According to r2SCAN, from the optical spectrum, Ag₂Au₂In in C2/c, monoclinic (wavelength: 248, thickness: 10) has an intraband plasma energy ħω_p of 7.03 eV.
According to r2SCAN+rVV10, from the optical spectrum, Fe₃Co₇ in C2/m, monoclinic has an intraband plasma energy ħω_p of 7.33 eV.
According to r2SCAN+rVV10, from the optical spectrum, Sc₇Ga₂Te₂ in Imm2, orthorhombic has an intraband plasma energy ħω_p of 1.37 eV.
According to r2SCAN, from the optical spectrum, LiNb10O18 in P21/c has an intraband plasma energy ħω_p of 1.04 eV.